First-principles data

## Pb2CdSn2S5 (R-3m), -0.75% biaxial strain in the (0001) plane
DFT-r2SCAN results
out-of-plane strain ε$_⊥$ for the (0001) orientation: 0.776 %

## TaWMo2S8 (P3m1), +1% biaxial strain in the (0001) plane
r2SCAN+D3(BJ) results
out-of-plane strain ε$_⊥$ for the (0001) orientation: -0.321 %

## hexagonal Mn$_3$Ge, (0001) in-plane biaxial strain of +1.6%
DFT-r2SCAN results
out-of-plane strain ε$_⊥$ for the (0001) orientation: -0.289 %

## PtIr$_2$Cu$_3$ (P-6m2), (0001) in-plane biaxial strain of +1.5%
DFT-r2SCAN results
out-of-plane strain ε$_⊥$ for the (0001) orientation: -1.253 %

## NiB$_4$ (R-3m), (0001) in-plane biaxial strain of +2%
DFT-r2SCAN results
out-of-plane strain ε$_⊥$ for the (0001) orientation: -1.129 %

## Mg$_2$Cd$_3$SSe$_4$ (R3m), (0001) in-plane biaxial strain of -0.75%
DFT-r2SCAN results
out-of-plane strain ε$_⊥$ for the (0001) orientation: 0.629 %

## AlGaN$_2$ (R3m), (0001) in-plane biaxial strain of +0.8%
DFT-r2SCAN results
out-of-plane strain ε$_⊥$ for the (0001) orientation: -0.308 %

## CdZnSeTe (P3m1), (0001) in-plane biaxial strain of -1.5%
DFT-HSE06 results
out-of-plane strain ε$_⊥$ for the (0001) orientation: 1.000 %

## Sc2GaN3 (P-3m1), -1% biaxial strain in the (0001) plane
DFT-r2SCAN results
out-of-plane strain ε$_⊥$ for the (0001) orientation: 0.448 %

## Cs$_2$Y$_2$S$_3$Te (P3m1), (0001) in-plane biaxial strain of -3%
DFT-r2SCAN results
out-of-plane strain ε$_⊥$ for the (0001) orientation: 1.664 %

## KAlSbH (R3m), (0001) in-plane biaxial strain of -1%
DFT-r2SCAN results
out-of-plane strain ε$_⊥$ for the (0001) orientation: 0.423 %

## InGa$_5$Sb$_6$ (R3), (0001) in-plane biaxial strain of +1%
DFT-r2SCAN results
out-of-plane strain ε$_⊥$ for the (0001) orientation: -0.355 %

## MgCdHg$_4$Te$_6$ (P3m1), (0001) in-plane biaxial strain of +0.5%
DFT-r2SCAN results
out-of-plane strain ε$_⊥$ for the (0001) orientation: -0.387 %

## BaSrAl2Ga2O8 (P-3), +0.5% biaxial strain in the (0001) plane
DFT-r2SCAN results
out-of-plane strain ε$_⊥$ for the (0001) orientation: -0.390 %

## CsSbCl$_6$ (R-3), (0001) in-plane biaxial strain of +1.2%
DFT-r2SCAN results
out-of-plane strain ε$_⊥$ for the (0001) orientation: -0.401 %

## Mg$_2$Cd$_4$S$_3$Se$_3$ (P3m1), (0001) in-plane biaxial strain of +2%
DFT-r2SCAN results
out-of-plane strain ε$_⊥$ for the (0001) orientation: -1.859 %

## Zr$_3$SSe$_5$ (P3m1), (0001) in-plane biaxial strain of +1%
r2SCAN+D3(BJ) results
out-of-plane strain ε$_⊥$ for the (0001) orientation: -0.479 %

## InSiS$_3$ (P-31m), (0001) in-plane biaxial strain of -1%
HSE06+D3 results
out-of-plane strain ε$_⊥$ for the (0001) orientation: 0.532 %

## TiPdAl (P6$_3$/mmc), (0001) in-plane biaxial strain of -1%
DFT-r2SCAN results
out-of-plane strain ε$_⊥$ for the (0001) orientation: 1.283 %

## AlB2-type ScB$_2$, (0001) in-plane biaxial strain of -0.8%
DFT-PBEsol results
out-of-plane strain ε$_⊥$ for the (0001) orientation: 0.303 %

## In2Al2P3As (R3m), -1.5% biaxial strain in the (0001) plane
DFT-HSE06 results
out-of-plane strain ε$_⊥$ for the (0001) orientation: 0.828 %

## NaAgYInI6 (R3), -2% biaxial strain in the (0001) plane
DFT-HSE06 results
out-of-plane strain ε$_⊥$ for the (0001) orientation: 2.284 %

## 4H-SiC, (0001) in-plane biaxial strain of -2.4%
DFT-r2SCAN results
out-of-plane strain ε$_⊥$ for the (0001) orientation: 0.435 %

## MgSc$_2$GeO$_6$ (P-3m1), (0001) in-plane biaxial strain of -1.6%
DFT-r2SCAN results
out-of-plane strain ε$_⊥$ for the (0001) orientation: 3.117 %